First-principles data

Formula	Symmetry	Theory	Result
Ti5Mn4Co	P4/mmm	PET-OMat-S (machine-learned potential)	elastic stiffness coefficient c44 44.16 GPa; ν_H 0.337; aggregate compressional wave velocity V_P 6.067 km/s; transverse sound velocity v_t of the polycrystalline aggregate 3.007 km/s; Debye temperature from elastic constants 424.8 K
AlCoNiCu	Pmmm	PBEsol+SOC	DOS within ~0.2 eV of E_F 0.767 states/eV per atom; maximum spin magnetic moment on a single atom 0.708 μB; maximum absolute local orbital moment 0.041 μB